[r2SCAN] CoScGe [P-62m] (remark: the magnetic order is undecided): largest atomic moment = 1.50 μB, magnetisation = 0.00 T, size of the spin polarisation at Fermi level = 0.0 %, lead of parallel spins over the best other order = -36 meV per magnetic atom
[PBEsol] Re2BaP2 [I4/mmm], wavelength: 532, thickness: 10: least plasma energy over polarisations = 1.73 eV, reflectance at 532 nm = 46 %, plasmonic quality −ε1/ε2 at 532 nm = 0.02, lightness L* = 74, redness a* = 2, yellowness b* = 13
[r2SCAN] Li2ReRuP2 [P-4m2]: density = 6.58 g/cm³, energy above competing phases = 136 meV/atom, cohesive energy = 4.49 eV/atom, states at Fermi level = 0.51 per eV per atom
[r2SCAN] TiBeCa2O5 [Imma]: density = 3.68 g/cm³, cohesive energy = 6.22 eV/atom